Computed values

DFT (PBEsol) gives the band of the antisymmetric N-C stretch of CH3 bonded to N (mixed with the rock of CH3 bonded to N; the 2nd highest in wavenumber of 3 such; one mode per cell) at the reacting site after the step Hf-O-H* + SiH(NMe2)3 → Hf-O-SiH(NMe2)2* + HNMe2 (earlier: HfCl4 binds at O-H and loses Cl as HCl, then H2O replaces the grafted group's Cl with OH, releasing HCl (three times)) on hydroxylated (101) face of α-cristobalite SiO2 with 4.9 OH nm⁻² present as single silanols (1.6 nm² cell) (remark: such values missed their lab check in r2SCAN+rVV10; the product may have lower forms) a harmonic wavenumber of 1134 cm-1. rev-vdW-DF2 gives the band of the rock of NH2 bonded to Si (the higher in wavenumber of 2 such; 3 modes per cell) at the reacting site after the step N-H* + HfI4 → N-HfI3* + HI on NH2/NH-terminated β-Si3N4(0001) (6.0 NH2 nm⁻², 6.0 NH nm⁻²) (1.5 nm² cell) (remark: such values missed their lab check in r2SCAN+rVV10; the product may have lower forms) a harmonic wavenumber (intensity-weighted mean) of 870 cm-1.